Formula; Space group; Case; Method; Remark; Result; measured
paraelectric LiTaO3; -; -; DFT-HSE06; -; "a-axis length 5.173 Å; unit-cell edge length c 13.69 Å; crystal density 7.410 g cm⁻³; ⟨d_NN⟩ 1.968 Å"; "a = 5.22, c = 13.763 Å (trigonal); LiTaO3 (R3c): density = 7450 kg/m³ (single crystal, trigonal 3m)"
InAlP2; P-4m2; at 2 GPa; DFT-r2SCAN; -; average volume per atom 22.4 Å^3/atom; -
ordered PbS0.5Se0.5; -; isolated sheet, -1.6% in-plane biaxial strain; DFT-r2SCAN; doubtful; directional harmonic mean hole mass ⟨1/m_h*⟩⁻¹ 0.190 m_e; -
ordered HfS1.5Se0.5; -; isolated sheet; DFT-r2SCAN; -; calculated VBM–CBM gap 1.33 eV; -
Co2Cu2In2BiSb; P1; -; SevenNet-l3i5 (machine-learned potential); -; average volume per atom 17.8 Å^3/atom; -
Ba2Ca4TiO8; I4/mmm; -; DFT-HSE06; -; "calculated minimum direct band gap 4.224 eV; median optical transition energy 9.787 eV"; -
Mg6SnSiNF; F-43m; under uniaxial strain of -0.8% in the [111] direction; optB88-vdW; -; "E_strained − E_unstrained 0.314 meV atom⁻¹; uniaxial stress (tension positive) -0.764 GPa"; -
weberite-type Ag2Te2O7; -; -; DFT-r2SCAN; -; average volume per atom 12.8 Å^3/atom; -
Sr5Ga5Pb; P-6m2; -; DFT-r2SCAN; -; average volume per atom 27.8 Å^3/atom; -
Zr6FeCd5; Immm; P = 4 GPa; r2SCAN+SOC; -; DOS within ~0.4 eV of E_F 0.657 states/eV per atom; -
Cu2HgTiSe2Te2; C2; -; MACE-MPA-0 (machine-learned potential); -; softest optical mode frequency at q = 0 (negative if unstable) 30.42 cm-1; -
Sc2HfZr2Co2; P1; under uniaxial strain of +2% in the [100] direction; r2SCAN+SOC; doubtful: the average over energy may be far from the value at the Fermi level itself, and can even change the other way; DOS within ~0.4 eV of E_F 1.070 states/eV per atom; -